DFT results

Crystal; Space group; Case; Theory; Remark; Result
CuInSiSe₄; I-4; -; PBEsol; -; "elastic constant C13 33.30 GPa; elastic constant C33 53.51 GPa; elastic constant C44 30.21 GPa; Poisson's ratio (Hill) 0.280; longitudinal sound velocity vl (polycrystalline) 3.562 km/s; polycrystalline transverse sound velocity 1.970 km/s"
FePd3; I4/mmm; -; SevenNet-l3i5 (machine-learned potential); without LO-TO splitting; highest-frequency Γ mode without LO–TO splitting 203 cm^-1
Sc₂S₃; R-3; at 2 GPa; r2SCAN; -; total (electronic + ionic) dielectric constant 18.0
Mg3STe2; Imm2; -; HISS+SOC; -; theoretical direct gap Eg,dir 3.183 eV